Relaxed structures from a DFT study of In on Al's site at the perfect basal screw dislocation in AlN (P63mc)

They can include metastable forms and reference structures, such as a clean host or a free molecule. Learned potentials proposed many of the starting structures, and made any amorphous part.

The defect in the dipole's cell (Al287InN288), relaxed in r2SCAN:
576
Lattice="16.2484 -14.9327 1.5532 16.1962 14.9327 -1.5536 0 0 12.4276" pbc="T T T"
N 22.723 7.171 -0.656
Al 10.135 7.762 -0.6
Al 20.931 7.767 -0.48
N 20.937 9.665 -0.458
Al 11.935 10.24 -0.452
N 20.929 4.707 -0.373
Al 11.944 5.282 -0.386
N 11.931 7.178 -0.439
N 17.327 7.181 -0.367
Al 15.532 7.767 -0.36
N 15.535 9.661 -0.362
Al 17.328 10.253 -0.357
N 15.538 4.691 -0.279
Al 17.329 5.286 -0.292
N 17.325 12.148 -0.288
Al 15.531 12.735 -0.264
N 11.926 2.197 -0.16
Al 20.905 2.81 -0.223
N 17.317 2.202 -0.117
Al 15.529 2.793 -0.129
N 15.558 -0.29 0.122
Al 17.343 0.303 0.097
N 20.942 -0.299 0.184
Al 11.954 0.298 0.161
N 3.781 2.19 0.183
Al 29.051 2.776 0.179
N 17.371 -2.741 0.29
Al 15.559 -2.194 0.268
Al 22.704 0.325 0.252
N 25.398 2.183 0.321
N 11.963 -2.793 0.359
Al 20.956 -2.197 0.384
N 10.198 -0.307 0.352
Al 10.175 -2.193 0.503
Al 7.443 2.788 0.518
N 10.163 -5.272 0.624
Al 22.761 -4.674 0.624
N 22.746 -2.775 0.595
N 7.442 4.683 0.581
Al 25.444 5.27 0.603
N 26.386 -5.273 0.93
Al 6.534 -4.674 0.931
N 9.219 7.172 0.939
Al 23.638 7.763 0.872
N 6.523 -2.775 0.96
Al 23.663 2.789 1.037
N 23.658 4.685 0.974
Al 9.227 5.273 0.952
Al 26.398 -2.198 1.051
N 20.021 7.186 1.091
Al 12.838 7.764 1.122
N 12.84 9.656 1.109
Al 20.026 10.25 1.113
N 28.185 -2.801 1.197
Al 4.732 -2.203 1.173
N 26.42 -0.313 1.202
N 9.179 2.187 1.237
N 12.848 4.69 1.195
Al 20.021 5.293 1.181
N 14.632 7.177 1.194
Al 18.227 7.77 1.178
N 18.23 9.665 1.187
Al 14.633 10.247 1.192
Al 6.481 0.321 1.303
N 18.23 4.699 1.269
Al 14.639 5.282 1.258
N 14.633 12.141 1.273
Al 18.228 12.733 1.274
N 4.721 -0.307 1.374
N 31.778 -0.3 1.435
Al 28.179 0.28 1.398
N 14.626 2.2 1.442
N 19.998 2.206 1.372
Al 12.839 2.796 1.379
Al 18.216 2.801 1.412
Al 1.121 0.289 1.462
N 14.652 -12.737 1.668
Al 18.248 -12.154 1.706
N 12.868 -0.288 1.73
N 18.252 -0.279 1.682
Al 14.652 0.298 1.657
Al 20.033 0.317 1.689
N 28.145 2.179 1.722
Al 18.261 -2.173 1.843
Al 4.685 2.802 1.78
N 12.854 -10.27 1.917
N 18.27 -10.264 1.856
Al 14.645 -9.694 1.883
Al 20.057 -9.647 1.933
N 18.261 -5.264 1.921
Al 14.646 -4.628 1.939
N 20.047 -2.78 1.939
N 14.648 -2.744 1.855
Al 12.857 -2.18 1.888
Al 9.222 0.274 1.899
N 6.439 2.173 1.938
Al 26.372 2.792 1.887
N 20.084 -7.752 2.032
Al 12.823 -7.169 2.016
Al 18.302 -7.163 1.95
N 12.866 -5.272 2.003
Al 20.059 -4.677 1.997
N 23.724 -0.295 1.952
N 14.561 -7.83 2.081
N 9.237 -2.778 2.102
N 26.371 4.677 2.111
Al 6.51 5.269 2.125
N 9.235 -7.761 2.169
Al 23.675 -7.17 2.235
N 23.678 -5.267 2.202
Al 9.246 -4.679 2.193
Al 23.678 -2.19 2.16
N 7.452 -5.267 2.459
Al 25.472 -4.681 2.468
Al 7.454 -2.19 2.502
Al 22.726 5.271 2.538
N 22.723 7.171 2.451
Al 10.134 7.762 2.508
N 25.46 -2.781 2.56
N 10.157 4.685 2.552
Al 20.93 7.767 2.627
N 20.937 9.665 2.649
N 3.822 -2.788 2.726
N 7.502 -0.296 2.711
N 22.658 2.176 2.723
N 20.929 4.707 2.735
Al 11.944 5.283 2.721
N 11.93 7.179 2.669
N 17.327 7.181 2.74
Al 15.532 7.767 2.746
N 15.534 9.661 2.745
Al 11.935 10.24 2.656
Al 17.328 10.251 2.75
Al 29.089 -2.204 2.779
Al 25.444 0.27 2.764
Al 10.152 2.799 2.778
N 15.538 4.692 2.827
Al 17.329 5.286 2.815
N 17.325 12.146 2.819
Al 15.533 12.734 2.843
N 29.094 -0.31 2.935
N 11.927 2.196 2.948
Al 20.905 2.81 2.884
N 2.028 -0.303 2.989
Al 3.808 0.305 2.975
Al 30.872 0.286 3.009
N 17.317 2.208 2.991
Al 15.528 2.795 2.978
N 17.346 -12.751 3.231
Al 15.559 -12.16 3.247
N 15.561 -0.279 3.233
Al 17.345 0.313 3.207
N 20.943 -0.3 3.291
Al 11.956 0.297 3.27
N 3.776 2.196 3.289
Al 29.059 2.786 3.286
N 15.572 -10.271 3.403
Al 17.357 -9.657 3.402
N 17.351 -2.776 3.397
Al 15.56 -2.172 3.383
Al 22.704 0.324 3.359
N 25.397 2.183 3.428
N 20.964 -10.234 3.485
Al 11.959 -9.655 3.499
N 17.353 -7.755 3.474
Al 15.551 -7.166 3.513
N 15.558 -5.268 3.471
Al 17.354 -4.675 3.464
N 11.959 -2.795 3.468
Al 20.957 -2.197 3.493
N 10.199 -0.307 3.46
N 11.924 -7.759 3.568
Al 20.976 -7.165 3.596
N 20.968 -5.266 3.569
Al 11.955 -4.687 3.565
Al 10.173 -2.193 3.611
Al 7.443 2.788 3.625
Al 10.14 -7.169 3.715
N 10.158 -5.27 3.733
Al 22.761 -4.672 3.732
N 22.747 -2.774 3.702
N 7.443 4.683 3.688
Al 25.442 5.271 3.711
N 22.765 -7.763 3.767
N 26.386 -5.273 4.037
Al 6.534 -4.674 4.038
N 9.219 7.172 4.047
Al 23.635 7.764 3.981
N 6.523 -2.775 4.067
Al 23.663 2.788 4.144
N 23.658 4.684 4.081
Al 9.227 5.272 4.059
Al 26.399 -2.197 4.158
N 20.02 7.186 4.198
Al 12.839 7.765 4.229
N 12.841 9.656 4.216
Al 20.025 10.251 4.22
N 28.184 -2.802 4.304
Al 4.732 -2.202 4.279
N 26.421 -0.312 4.309
N 9.179 2.187 4.344
N 12.849 4.691 4.302
Al 20.02 5.294 4.288
N 14.633 7.178 4.301
Al 18.226 7.771 4.285
N 18.23 9.665 4.295
Al 14.634 10.248 4.299
Al 6.481 0.323 4.41
N 18.23 4.7 4.377
Al 14.64 5.283 4.365
N 14.633 12.142 4.38
Al 18.227 12.735 4.38
N 4.721 -0.305 4.48
N 31.781 -0.303 4.543
Al 28.179 0.285 4.502
N 14.625 2.202 4.55
N 19.995 2.202 4.479
Al 12.838 2.797 4.486
Al 18.216 2.803 4.52
Al 1.121 0.295 4.566
N 14.649 -12.75 4.779
Al 18.244 -12.139 4.805
N 12.873 -0.299 4.837
N 18.249 -0.292 4.784
Al 14.651 0.304 4.766
Al 20.03 0.312 4.795
N 28.147 2.186 4.825
N 18.261 -10.24 4.949
N 14.659 -2.784 4.946
Al 18.254 -2.191 4.944
Al 4.684 2.805 4.885
N 12.872 -10.25 5.021
Al 14.665 -9.658 4.962
Al 20.052 -9.643 5.035
N 14.652 -7.762 5.049
Al 18.258 -7.164 5.039
N 18.257 -5.267 5.027
Al 14.657 -4.679 5.027
N 20.045 -2.783 5.044
Al 12.866 -2.195 4.992
Al 9.222 0.274 5.006
N 6.438 2.174 5.044
Al 26.372 2.794 4.992
N 20.054 -7.748 5.125
Al 12.856 -7.172 5.1
N 12.865 -5.276 5.108
Al 20.054 -4.68 5.102
N 23.724 -0.295 5.059
N 9.236 -2.778 5.21
N 26.374 4.681 5.216
Al 6.509 5.27 5.23
N 9.228 -7.762 5.28
Al 23.675 -7.169 5.343
N 23.679 -5.266 5.31
Al 9.244 -4.678 5.302
Al 23.678 -2.189 5.267
N 7.451 -5.266 5.567
Al 25.472 -4.68 5.575
Al 7.454 -2.189 5.609
Al 22.723 5.271 5.644
N 22.718 7.17 5.557
Al 10.137 7.763 5.614
N 25.46 -2.78 5.667
N 10.159 4.683 5.659
Al 20.927 7.768 5.734
N 3.822 -2.786 5.832
N 7.502 -0.295 5.818
N 22.656 2.175 5.83
N 20.927 4.705 5.841
Al 11.945 5.284 5.828
N 11.932 7.179 5.775
N 17.327 7.182 5.847
N 20.935 9.666 5.756
Al 11.936 10.241 5.762
Al 29.089 -2.202 5.885
Al 25.444 0.271 5.87
Al 10.153 2.798 5.885
N 15.539 4.693 5.935
Al 17.329 5.288 5.922
Al 15.533 7.768 5.854
N 15.535 9.662 5.852
Al 17.328 10.253 5.857
N 17.325 12.149 5.926
Al 15.532 12.736 5.95
N 29.095 -0.307 6.039
Al 20.903 2.808 5.991
N 2.027 -0.3 6.093
Al 3.808 0.307 6.081
Al 30.873 0.289 6.112
N 11.928 2.192 6.053
N 17.316 2.202 6.096
Al 15.529 2.796 6.085
N 17.344 -12.74 6.333
Al 15.555 -12.149 6.346
N 15.558 -0.292 6.335
Al 17.343 0.304 6.311
N 20.942 -0.302 6.397
Al 11.958 0.291 6.375
N 3.776 2.197 6.395
Al 29.059 2.788 6.392
N 15.567 -10.253 6.495
Al 17.357 -9.652 6.508
N 17.352 -2.781 6.505
Al 15.559 -2.191 6.481
Al 22.703 0.324 6.465
N 25.396 2.184 6.533
N 20.961 -10.23 6.588
Al 11.965 -9.653 6.602
N 17.356 -7.753 6.583
Al 15.56 -7.164 6.577
N 15.563 -5.268 6.579
Al 17.356 -4.677 6.574
N 11.962 -2.798 6.573
Al 20.955 -2.199 6.598
N 10.2 -0.308 6.566
N 11.944 -7.758 6.655
Al 20.963 -7.166 6.694
N 20.965 -5.267 6.673
Al 11.958 -4.691 6.668
Al 10.175 -2.194 6.717
Al 7.444 2.788 6.73
Al 10.15 -7.171 6.815
N 10.16 -5.272 6.839
Al 22.759 -4.673 6.837
N 22.746 -2.774 6.809
N 7.445 4.683 6.792
Al 25.44 5.27 6.815
N 22.757 -7.762 6.869
N 26.388 -5.272 7.144
Al 6.532 -4.673 7.145
Al 23.632 7.763 7.084
N 6.522 -2.774 7.174
Al 23.661 2.789 7.25
N 23.655 4.684 7.186
Al 9.229 5.272 7.165
N 9.222 7.172 7.15
Al 26.399 -2.196 7.265
N 20.02 7.186 7.305
Al 12.839 7.765 7.336
N 12.841 9.657 7.323
Al 20.025 10.252 7.327
N 28.186 -2.8 7.411
Al 4.731 -2.201 7.385
N 26.421 -0.312 7.416
N 9.18 2.186 7.45
N 12.849 4.689 7.408
Al 20.02 5.293 7.395
N 14.633 7.178 7.408
Al 18.226 7.771 7.392
N 18.23 9.666 7.402
Al 14.634 10.248 7.406
Al 6.481 0.323 7.517
N 18.23 4.698 7.483
Al 14.639 5.282 7.472
N 14.634 12.143 7.487
Al 18.227 12.736 7.488
N 4.721 -0.305 7.586
N 31.779 -0.299 7.649
Al 28.179 0.284 7.608
N 19.996 2.202 7.586
Al 12.839 2.795 7.591
Al 18.216 2.801 7.625
Al 1.122 0.293 7.672
N 14.626 2.2 7.654
N 14.65 -12.746 7.88
Al 18.243 -12.139 7.91
N 12.873 -0.3 7.944
N 18.249 -0.292 7.889
Al 14.651 0.301 7.869
Al 20.03 0.311 7.901
N 28.145 2.183 7.929
N 14.659 -2.785 8.049
Al 18.254 -2.191 8.05
Al 4.686 2.803 7.99
N 12.871 -10.249 8.128
N 18.261 -10.239 8.052
Al 14.665 -9.658 8.058
Al 20.052 -9.644 8.141
N 14.652 -7.762 8.103
Al 18.258 -7.164 8.145
N 18.258 -5.267 8.138
Al 14.658 -4.68 8.129
Al 12.866 -2.196 8.098
Al 9.222 0.274 8.112
N 6.44 2.174 8.15
Al 26.37 2.793 8.098
N 20.054 -7.749 8.229
Al 12.856 -7.174 8.197
N 12.865 -5.277 8.214
Al 20.054 -4.68 8.209
N 20.045 -2.783 8.151
N 23.724 -0.295 8.165
N 9.235 -2.779 8.315
N 26.368 4.678 8.32
Al 6.512 5.269 8.334
N 9.223 -7.763 8.378
Al 23.679 -7.169 8.444
N 23.68 -5.266 8.414
Al 9.243 -4.678 8.406
Al 23.679 -2.19 8.373
N 7.45 -5.266 8.673
Al 25.473 -4.68 8.681
Al 7.453 -2.19 8.716
N 22.722 7.171 8.665
Al 10.136 7.763 8.721
N 25.461 -2.781 8.773
N 10.158 4.684 8.766
Al 22.724 5.271 8.751
Al 20.93 7.767 8.842
N 3.822 -2.785 8.939
N 7.501 -0.295 8.925
N 22.657 2.176 8.936
N 20.928 4.706 8.948
Al 11.944 5.283 8.935
N 11.932 7.178 8.882
N 20.936 9.665 8.863
Al 11.935 10.241 8.869
Al 29.09 -2.201 8.992
Al 25.444 0.27 8.977
Al 10.153 2.798 8.991
N 15.538 4.691 9.041
Al 17.329 5.286 9.029
N 17.327 7.181 8.954
Al 15.533 7.767 8.961
N 15.535 9.661 8.959
Al 17.328 10.253 8.964
N 17.325 12.148 9.033
N 29.095 -0.305 9.147
Al 20.904 2.808 9.097
Al 15.532 12.737 9.057
N 2.026 -0.298 9.202
Al 3.81 0.304 9.188
Al 30.874 0.293 9.221
N 11.928 2.194 9.159
N 17.318 2.204 9.203
Al 15.528 2.794 9.192
N 17.346 -12.745 9.437
Al 15.558 -12.155 9.447
N 15.559 -0.284 9.438
Al 17.344 0.309 9.415
N 20.943 -0.301 9.503
Al 11.956 0.294 9.479
N 3.78 2.193 9.502
Al 29.051 2.777 9.499
N 15.571 -10.265 9.588
Al 17.357 -9.655 9.614
Al 15.551 -7.168 9.64
N 17.351 -2.778 9.613
Al 15.56 -2.178 9.58
Al 22.704 0.324 9.572
N 25.397 2.182 9.641
N 20.965 -10.233 9.69
Al 11.957 -9.657 9.706
N 11.917 -7.76 9.741
N 17.354 -7.754 9.694
N 15.559 -5.268 9.686
Al 17.355 -4.676 9.683
N 11.959 -2.796 9.679
Al 20.958 -2.198 9.703
N 10.198 -0.308 9.672
Al 20.982 -7.165 9.79
N 20.97 -5.266 9.777
Al 11.954 -4.688 9.772
Al 10.173 -2.193 9.823
Al 7.444 2.788 9.838
Al 10.136 -7.17 9.912
N 10.157 -5.271 9.944
Al 22.763 -4.672 9.943
N 22.748 -2.774 9.915
N 7.443 4.684 9.901
Al 25.443 5.27 9.922
N 22.77 -7.763 9.97
Al 23.638 7.763 10.194
N 26.387 -5.272 10.251
Al 6.534 -4.674 10.252
N 6.523 -2.775 10.281
N 23.657 4.684 10.294
Al 9.227 5.273 10.272
N 9.22 7.172 10.258
Al 26.398 -2.198 10.372
Al 23.662 2.789 10.357
N 20.021 7.186 10.412
Al 12.838 7.764 10.443
N 12.841 9.656 10.43
Al 20.026 10.251 10.434
N 28.186 -2.8 10.518
Al 4.732 -2.203 10.493
N 26.42 -0.314 10.523
N 12.848 4.689 10.515
Al 20.021 5.293 10.502
N 14.633 7.177 10.515
Al 18.227 7.77 10.499
N 18.23 9.665 10.509
Al 14.633 10.248 10.513
Al 6.481 0.322 10.624
N 9.179 2.187 10.557
N 18.23 4.698 10.59
Al 14.639 5.281 10.579
N 14.634 12.142 10.593
Al 18.227 12.736 10.594
N 4.722 -0.307 10.694
Al 28.178 0.28 10.718
N 19.997 2.204 10.693
Al 12.839 2.794 10.699
Al 18.216 2.8 10.733
N 31.78 -0.298 10.756
Al 1.12 0.299 10.781
N 14.626 2.199 10.762
N 14.651 -12.737 10.99
Al 18.248 -12.148 11.012
N 12.868 -0.289 11.05
N 18.251 -0.284 10.993
Al 14.652 0.298 10.978
Al 20.033 0.315 11.008
N 28.143 2.177 11.04
N 18.271 -10.256 11.148
Al 14.645 -9.692 11.14
N 14.555 -7.823 11.07
N 14.65 -2.749 11.142
Al 4.684 2.802 11.099
N 12.854 -10.269 11.233
Al 20.06 -9.644 11.243
Al 18.305 -7.164 11.235
N 18.262 -5.265 11.245
Al 14.646 -4.632 11.217
Al 12.858 -2.181 11.202
Al 18.261 -2.177 11.151
Al 9.222 0.274 11.219
Al 26.371 2.793 11.206
N 20.09 -7.751 11.321
Al 12.821 -7.171 11.277
N 12.866 -5.275 11.318
Al 20.061 -4.678 11.314
N 20.049 -2.782 11.256
N 23.723 -0.295 11.273
N 6.439 2.174 11.257
N 9.237 -2.779 11.423
N 26.372 4.68 11.429
Al 6.51 5.269 11.444
N 9.234 -7.762 11.489
N 23.679 -5.267 11.522
Al 9.246 -4.679 11.515
Al 23.678 -2.19 11.481
Al 23.676 -7.17 11.553
N 7.453 -5.267 11.78
Al 25.472 -4.681 11.789
Al 7.454 -2.19 11.823
N 25.46 -2.782 11.881
N 10.157 4.685 11.873
Al 22.726 5.271 11.858
N 3.821 -2.786 12.046
N 7.502 -0.295 12.031
N 22.658 2.177 12.044
Al 29.09 -2.202 12.1
Al 25.444 0.27 12.084
Al 10.152 2.799 12.098
N 2.026 -0.298 12.308
N 29.096 -0.306 12.255
Al 3.81 0.303 12.296
Al 30.874 0.293 12.327
N 17.343 -12.733 12.548
Al 15.555 -12.137 12.561
N 15.565 -10.222 12.708
Al 17.395 -9.688 12.722
N 20.96 -10.231 12.802
Al 11.965 -9.659 12.816
N 17.551 -7.822 12.8
In 15.56 -7.173 12.789
N 15.562 -5.063 12.793
Al 17.382 -4.625 12.788
N 11.953 -7.758 12.868
Al 20.973 -7.169 12.908
N 20.967 -5.268 12.888
Al 11.961 -4.687 12.881
Al 10.152 -7.172 13.027
N 22.765 -7.763 13.082
